r²SCAN+rVV10 gives Sc2NiSi2 [C2/m] a formation energy of -0.91 eV atom⁻¹.
HSE06 hybrid DFT gives cation-ordered orthorhombic zinc titanium nitride an average volume per atom of 12.0 Å^3/atom.
r²SCAN+rVV10 predicts that Ag8Cd4HfSi3Te8Se8 [C2] has a calculated band gap Eg of 0.82 eV.
r²SCAN+rVV10 predicts that the (331) surface of Hf6Zr3N [Cmc21] has a surface energy γ of 2.20 J/m^2.
r2SCAN meta-GGA gives the (101) surface of CuNiSe2 [P-1] a WF of 5.47 eV.
r2SCAN meta-GGA predicts that CuInSnS4 [I-4] has an electronic part of the relative permittivity at the r²SCAN level of 7.21.
r²SCAN+rVV10 gives Cs3As2Cl9 [Pnma] a total magnetic moment per atom of 0.00 Bohr magnetons per atom.
r2SCAN meta-GGA gives ZrV2Se4 [Cm] a formation energy of -1.28 eV atom⁻¹.